Within optB88-vdW//r2SCAN+rVV10, the reaction Ru(chd)(CO)3 → RuC9H8O3(NH2)* (in which the surface's Si-N bond parts, with what it took from the surface in brackets; Ru(chd)(CO)3 = tricarbonyl(1,3-cyclohexadiene)ruthenium) at a full inhibitor layer of acetic acid (bound by AcOH + NH2* → C2H3O2* + NH3; 4.3 per nm²), less one molecule per cell, on a-Si₃N₄ slab terminated by NH₂ (4.3 nm⁻²) and NH (4.3 nm⁻²) (in-plane cell area 1.16 nm²) (remark: not checked against measurements; its edge-sharing tetrahedra may be unusually reactive; one patch of a glass that a learned potential made; the slab has a lower form) is found to have a saddle-point energy relative to the isolated reactants of 0.49 eV, a ΔE‡ (from the adsorbed state) of 1.47 eV, an inhibitor-induced shift in transition-state energy (inhibited minus uninhibited surface, each at its best site) of -0.29 eV and a ΔEr for forming the adsorbed products from the non-interacting reactants of -0.91 eV. The reaction [C5H13O2Si]* + Mo(cht)(CO)3 → [C5H13O2Si]Mo(cht)(CO)2* + CO (Mo(cht)(CO)3 = tricarbonyl(cycloheptatriene)molybdenum) at a full inhibitor layer of trimethoxy(propyl)silane (bound by Si(nPr)(OMe)3 + H* → SiC5H13O2* + CH4O; 2.8 per nm²) on OH-terminated amorphous SiO₂ (4.1 OH nm⁻²) (in-plane cell area 1.45 nm²) was studied in HSE06-D3(BJ)//r2SCAN+rVV10 (remark: not checked against measurements; an unconfirmed saddle; one patch of a glass that a learned potential made; the slab has a lower form), where its saddle-point energy relative to the isolated reactants equals 1.33 eV and its ΔE‡ (from the adsorbed state) equals 1.96 eV. Within r2SCAN+rVV10, the reaction Hf(OtBu)4 → C16H35HfO4* + H* (by C-H scission; Hf(OtBu)4 = tetrakis(tert-butoxo)hafnium) at a full inhibitor layer of ethanol (bound by EtOH → C2H5O* + ½ H2; 6.7 per nm²), less one molecule per cell, on W(110) (clean surface) (in-plane cell area 1.48 nm²) (remark: not checked against measurements; an unconfirmed saddle; the inhibitors move aside, over an unknown barrier; the reference layer relaxed to a lower form) is found to have a saddle-point energy relative to the isolated reactants of 1.13 eV, a ΔE‡ (from the adsorbed state) of 2.07 eV and an inhibitor-induced shift in transition-state energy (inhibited minus uninhibited surface, each at its best site) of 4.04 eV. The reaction Ru(tmm)(CO)3 → C7H5O3Ru* + H* (by C-H scission; Ru(tmm)(CO)3 = tricarbonyl(trimethylenemethane)ruthenium) at a full inhibitor layer of methanethiol (bound by MeSH → CH3S* + ½ H2; 6.3 per nm²), less one molecule per cell, on Ru(0001) (clean surface) (in-plane cell area 1.57 nm²) was studied in rev-vdW-DF2//r2SCAN+rVV10 (remark: not checked against measurements; an unconfirmed saddle; the inhibitors move aside, over an unknown barrier), where its saddle-point energy relative to the isolated reactants equals 0.38 eV, its ΔE‡ (from the adsorbed state) equals 0.87 eV and its inhibitor-induced shift in transition-state energy (inhibited minus uninhibited surface, each at its best site) equals 3.42 eV.